Simulation summary

Task: estimate the r2SCAN meta-GGA result for Au1 Cu5 (Amm2, #38).
Answer: ΔEf 0.0 eV atom⁻¹

Task: estimate the r2SCAN meta-GGA result for recoil-free γ-ray resonance absorption by tin-119 in Fe1 Mg1 Sn2 (Cmcm, #63).
Answer: isomer shift (IS) at the Sn site relative to CaSnO3 or SnO2 2.01 mm/s, Sn Mössbauer ΔEQ -1.14 mm/s, Sn-site Vzz 13.1 ×10²¹ V/m² and electric field gradient asymmetry η at the tin nucleus 0.54

Q: What does r2SCAN meta-GGA give for Ag2 Au5 Pd4 (P-1, #2)?
A: The elastic tensor component C45 is -11.9 GPa, the elastic tensor component C46 is -6.3 GPa and the elastic tensor component C56 is 3.2 GPa.

Task: estimate the r2SCAN+rVV10 result for Ba1 P1 Se4 Tl1 (P21/m, #11).
Answer: computed minimum direct band gap with spin-orbit coupling 1.45 eV

Q: What does r2SCAN meta-GGA give for Al2 Ca1 Ni1 (Cmcm, #63)?
A: The interband imaginary permittivity ε″ at 0.5 eV is 68, the interband imaginary permittivity ε″ at 0.75 eV is 38, the interband imaginary permittivity ε″ at 1 eV is 27, the interband imaginary permittivity ε″ at 1.25 eV is 17, the interband imaginary permittivity ε″ at 1.5 eV is 13 and the interband imaginary permittivity ε″ at 2 eV is 12.

Task: estimate the r2SCAN+rVV10 result for F1 P1 Si1 (P3m1, #156).
Answer: electron band mass 0.33 m0

Task: estimate the r2SCAN meta-GGA result for Ge2 Ta2 Ti1 (P4/mbm, #127).
Answer: N(EF) including spin-orbit coupling 0.25 per eV per atom

Task: estimate the r2SCAN+rVV10 result for C3 I6 O1 Y7 (Pmma, #51).
Answer: ΔEf -1.5 eV atom⁻¹

Q: What does r2SCAN+rVV10 give for Ge1 Ni1 Se3 (C2/m, #12)?
A: The elastic tensor component C46 is 3.6 GPa.

Q: What does r2SCAN+rVV10 give for Ce1 Cs2 S6 Y2 (C2/m, #12)?
A: The electron occupation of the 5p subshell per cesium atom is 6.0, the cesium 5p band centre (filled states only, valence band top at zero) is -7.47 eV, the electron occupation of the 5d subshell per cerium atom is 2.1, the electron occupation of the 4f subshell per cerium atom is 1.0, the cerium 4f band centre (filled states only, valence band top at zero) is -0.45 eV and the electron occupation of the 4d subshell per yttrium atom is 1.7.

Q: What does r2SCAN meta-GGA give for MoCrIr2 (P4/mmm)?
A: The mean Bader charge on molybdenum atoms is 0.89 e, the mean Bader charge on chromium atoms is 0.95 e and the mean Bader charge on iridium atoms is -0.92 e.

Q: What does r2SCAN+U shifted to the HSE06 gap give for O6 Sc1 Sr2 W1 (R-3, #148)?
A: The computed absorption onset energy minus bandgap is 0.55 eV, the direct optical absorption onset E_onset at 10 μm⁻¹ is 1.48 eV, the 589 nm absorption coefficient due to k-conserving transitions is 5.4 per μm and the ideal PCE at 0.5 μm absorber thickness (direct transitions only) is 14.5 %.

Q: What does HSE06 hybrid DFT give for Ag2 Ce1 Cl8 Li1 (P2/m, #10)?
A: The computed minimum direct energy gap is 0.33 eV.

Task: estimate the r2SCAN meta-GGA result for Sr2In7Si (P-4m2).
Answer: interband imaginary permittivity ε″ at 3 eV 16 and interband imaginary permittivity ε″ at 5 eV 3.5

Q: What does r2SCAN+rVV10 give for As1 P1 Sb2 Sr6 (P21/c, #14)?
A: The electron density-of-states effective mass is 0.23 m0, the NC (300 K) is 2.8e+18 cm⁻³, the energy separation between the two lowest conduction bands is 0.20 eV, the valence-band hole effective mass is 1.4 m0, the density of states effective mass of holes is 1.4 m0 and the hole effective density of states (Nv) at room temperature is 4.2e+19 cm⁻³.

Task: estimate the r2SCAN+rVV10 result for C20H24N2O6 (P-1).
Answer: dNN(C–H) 1.08 Å, dNN(C–N) 1.30 Å, dNN(C–O) 1.34 Å and C–C nearest-neighbor distance 1.39 Å

Task: estimate the r2SCAN meta-GGA result for Al5 C3 N1 (P63mc, #186).
Answer: bulk elastic modulus 176 GPa

Task: estimate the r2SCAN+rVV10 result for Cs2 Hf1 Pu2 Se6 (C2/m, #12).
Answer: energy separation between the spin-up and spin-down valence band maxima 1.26 eV and opposite-spin conduction band edge above the CBM 0.60 eV

Q: What does HSE06 hybrid DFT give for Al4 Ba1 O8 Pb1 (Imm2, #44)?
A: The computed minimum direct energy gap is 5.74 eV, the computed band-gap energy (incl. SOC) is 5.16 eV and the computed minimum direct band gap with spin-orbit coupling is 5.19 eV.

Q: What does r2SCAN meta-GGA give for Cu1 Ga2 La1 Pd1 (P4/nmm, #129)?
A: The density of states at the Fermi energy is 0.66 per eV per atom.

Task: estimate the r2SCAN meta-GGA result for Hf2Rh3Ir3 (Pmmm).
Answer: real part of the dielectric constant at a wavelength of 633 nm -3.5 and imaginary part of the dielectric function at 633 nm 22

Task: estimate the r2SCAN+rVV10 shifted to the HSE06 gap result for K4 Pu3 Sc1 Te8 (R-3m, #166).
Answer: refractive index at 589 nm (E ⊥ c) 3.07 and nc(589 nm) 2.47

Task: estimate the r2SCAN shifted to the HSE06 gap result for Au1 O6 P2 (C2/c, #15).
Answer: zero-frequency electronic refractive index 1.70, high-frequency dielectric constant ε∞ 2.90, real part of the complex refractive index at 589 nm 1.74, long-wavelength refractive-index anisotropy 0.158, refractive-index anisotropy at 589 nm 0.203 and direct optical absorption onset E_onset at 1 μm⁻¹ 2.73 eV

Task: estimate the r2SCAN meta-GGA result for Mg2MnRuAs2 (Ibam).
Answer: unscreened plasma frequency 1.57 eV, Fermi velocity vF (rms) 2.26 ×10⁵ m/s, ρλ 49.4 ×10⁻¹⁶ Ω m², minimum unscreened plasma frequency 1.01 eV, largest principal plasma frequency 1.84 eV and ρλ along the most favorable axis 32.1 ×10⁻¹⁶ Ω m²

Task: estimate the r2SCAN+rVV10 result for C12H20ClN5 (P-1, #2).
Answer: energy separation ΔE to the next valence band 0.00 eV

Q: What does r2SCAN meta-GGA give for Fe1 Ir1 Zr4 (I422, #97) (remark: metallic, and in good metals electrons carry most of the heat)?
A: The ratio of bulk to shear moduli (K/G) is 3.65, the P-wave velocity VP is 4.49 km/s, the sound velocity vT (shear mode) is 2.01 km/s, the average acoustic velocity is 2.27 km/s, the Debye characteristic temperature is 250 K and the amorphous limit of the lattice thermal conductivity is 0.65 W m-1 K-1.

Task: estimate the r2SCAN meta-GGA result for H1 O5 Rb5 Si1 (C2/m, #12).
Answer: elastic tensor component C44 9.6 GPa, elastic tensor component C55 17.7 GPa, elastic tensor component C66 14.2 GPa, elastic tensor component C15 6.0 GPa, elastic tensor component C25 3.6 GPa and elastic tensor component C35 4.3 GPa

Q: What does r2SCAN meta-GGA give for Au1 Ga7 La2 (P4mm, #99)?
A: The Ga–Ga nearest-neighbor distance is 2.47 Å, the dNN(Au–Ga) is 2.51 Å and the dNN(La–Ga) is 3.33 Å.

Task: estimate the r2SCAN meta-GGA result for WMoAl2 (P4mm).
Answer: ΔEf -0.2 eV atom⁻¹

Q: What does r2SCAN+rVV10 give for C14H10O5 (C2/c, #15)?
A: The ΔEf is -0.3 eV atom⁻¹.

Task: estimate the r2SCAN meta-GGA result for Mo4 V1 W3 (Pmmm, #47).
Answer: N(EF) including spin-orbit coupling 0.45 per eV per atom

Q: What does r2SCAN meta-GGA give for LaMnAl11 (C2/m)?
A: The dNN(Mn–Al) is 2.60 Å, the Al–Al nearest-neighbor distance is 2.61 Å and the dNN(La–Al) is 3.29 Å.